{"formula": "CdSb2", "sg": "Pna2_1, No. 33", "xc": "r²SCAN+rVV10", "energy offset between the first and second valence bands [eV]": 0.00}
{"formula": "AgSrTeF", "sg": "P4/nmm, No. 129", "xc": "r2SCAN", "mh* (ab plane) [m_0]": 0.46}
{"formula": "C12H8F3N3O", "sg": "P-1, No. 2", "xc": "r²SCAN+rVV10", "principal EFG component Vzz at the O site [×10²¹ V/m²]": -15.6, "O quadrupolar asymmetry parameter ηQ": 0.17, "absolute value of eQV_zz/h at the oxygen nucleus [MHz]": 9.65, "highest zero-field quadrupole resonance frequency of the O nuclei [MHz]": 2.88}
{"formula": "Ga4Ru5Nb", "sg": "P4/mmm, No. 123", "xc": "r2SCAN", "bulk modulus B0 [GPa]": 229}
{"formula": "RuCr3", "sg": "P4/mmm, No. 123", "xc": "r2SCAN", "density of electronic states at εF [per eV per atom]": 0.89}
{"formula": "Ga2ZnPdCa", "sg": "I-4m2, No. 119", "xc": "r2SCAN", "avg. Bader charge (Ca) [e]": 1.42, "avg. Bader charge (Pd) [e]": -0.86, "avg. Bader charge (Zn) [e]": -0.09, "avg. Bader charge (Ga) [e]": -0.24}
{"formula": "Hf3Sc4O12", "sg": "P1, No. 1", "xc": "r2SCAN", "volume per atom [A^3/atom]": 12}
{"formula": "InMg2LiTe4", "sg": "I-42m, No. 121", "xc": "r²SCAN+rVV10", "minimum Li–Te interatomic distance [Å]": 2.75, "minimum Mg–Te interatomic distance [Å]": 2.79, "minimum In–Te interatomic distance [Å]": 2.80}
{"formula": "BaCa3Zn4", "sg": "P4/mmm", "xc": "r2SCAN", "Ba 5d contribution to N(EF) in states per eV per Ba atom": 1.04, "Ca 3d contribution to N(EF) in states per eV per Ca atom": 0.63, "Zn 3d contribution to N(EF) in states per eV per Zn atom": 0.005}
{"formula": "Cu4SrAsP2", "sg": "P4/mmm, No. 123", "xc": "r2SCAN", "volume per atom [A^3/atom]": 16}
{"formula": "TiNaKF6", "sg": "P312, No. 149", "xc": "r²SCAN + spin-orbit coupling", "r2SCAN+SOC band gap [eV]": 5.63}
{"formula": "Sc4Y3S8", "sg": "C2/m, No. 12", "xc": "r2SCAN", "bare Drude plasma energy [eV]": 4.32, "lowest plasmon energy [eV]": 2.17, "width Δ(ħω) of the transparency band above the plasmon [eV]": 0.00, "plasmonic quality factor −ε1/ε2 at 633 nm": 0.91, "percentage of solar radiation absorbed by an opaque slab [%]": 44, "T_vis of a 10 nm film [%]": 86}